Mo in place of one Ti atom 4.6 Å below the Si/Ti-terminated C54-TiSi2(131) surface, axes a < b < c
functional: rev-vdW-DF2
h_Mo above the clean-surface top atomic plane: -4.59 Å
shift of Mo from its lattice site: 0.01 Å
closest molybdenum–silicon contact distance: 2.55 Å
Bader charge of the molybdenum atom: 0.14 e
largest atomic displacement in the host lattice: 0.04 Å